Computed values

According to r²SCAN+rVV10, tetragonal Ba2HfS4(001) with a cubic Lu2O3(100) overlayer has a work of separation of 1.21 J/m², a shortest distance across of 2.32 Å and an interface dipole of 0.25 eV.
At the r²SCAN+rVV10 level, cubic SrPd2(100) with a cubic LaNi2(100) overlayer shows a work of separation of 2.41 J/m², a shortest distance across of 2.63 Å and a contact potential of -1.30 eV.
At the r²SCAN+rVV10 level, monoclinic GdTaO4(001) with a rhombohedral CdCN2(01-12) overlayer shows a work of separation of 0.97 J/m², a shortest distance across of 2.32 Å and an interface dipole of -0.31 eV.
At the r²SCAN+rVV10 level, P-3m1 Ni2In3(0001) on Fm-3m Co2MnSi(111) shows a work of separation of 3.26 J/m², a shortest distance across of 2.38 Å and a contact potential of 0.43 eV.
According to r²SCAN+rVV10, tetragonal ZnSnAs2(110) with a tetragonal CdGeAs2(110) overlayer has a work of separation of 1.47 J/m², a shortest distance across of 2.46 Å and an interface dipole of -0.03 eV.
According to r²SCAN+rVV10, cubic TmNiSb(110) with an orthorhombic TiSi(110) overlayer (remark: this method failed a lab check: work of separation) has a work of separation of 2.27 J/m².
At the r²SCAN+rVV10 level, tetragonal Pb2ZrTiO6(110) [perovskite (100)] with a trigonal CaMg2Sb2(0001) overlayer shows a work of separation of 1.31 J/m², a shortest distance across of 2.03 Å and an interface dipole of 1.21 eV.
At the r²SCAN+rVV10 level, a Pt(111) coating on SrO-terminated cubic perovskite-type SrTiO3(001) (remark: this method failed a lab check: a work of adhesion's change between two substrates) shows a work of separation of 1.04 J/m², a work of adhesion (at most twice the metal's surface energy) of 1.04 J/m² and a contact angle of 120 degrees.
According to r²SCAN+rVV10, trigonal SrMg2N2(10-11) with an orthorhombic Si2N2O(110) overlayer has a work of separation of 2.09 J/m², a shortest distance across of 1.75 Å and an interface dipole of 3.43 eV.
According to r²SCAN+rVV10, R-3m KPrTe2(10-14) on F-43m AlP(110) has a work of separation of 0.39 J/m², a shortest distance across of 2.73 Å and an interface dipole of -0.53 eV.
At the r²SCAN+rVV10 level, triclinic HfZrO4(001) [baddeleyite (001)] with a rhombohedral Bi2GeTe4(0001) overlayer shows a work of separation of 0.36 J/m², a shortest distance across of 2.99 Å and an interface dipole of -0.34 eV.
According to r²SCAN+rVV10, TiO2(100) (P42/mnm) with an orthorhombic BaAg2(112) overlayer (remark: this method failed a lab check: work of separation) has a work of separation of 1.19 J/m².